r²SCAN predicts that VSn2 (space group I4/mcm) has a mean V spin magnetic moment including the spin polarization it induces of 2.34 Bohr magnetons.